First-principles data

Compound; Space group; Case; Theory; Remark; Result
tetragonal Co3Zn; P4/mmm; (110) surface, 3.6 Å thick film; DFT-LDA; doubtful; spin polarization near the Fermi level -74.38 %
D019 Ni3In; -; Ca replacing In, site fraction 1/6; r²SCAN; doubtful: the average over energy may be far from the value at the Fermi level itself, and can even change the other way; spin polarization near the Fermi level -44.14 %
orthorhombic Mg4MnNi7; Cmm2; small pair separation; HISS; doubtful; "spin polarization near the Fermi level -12.73 %; total spin magnetic moment of the cell 15.41 μB"
tetragonal Zr4MnRh3; P4/mmm; (110) surface, 11.4 Å thick film; r²SCAN; -; "spin polarization near the Fermi level -6.56 %; maximum spin magnetic moment on a single atom 3.619 μB"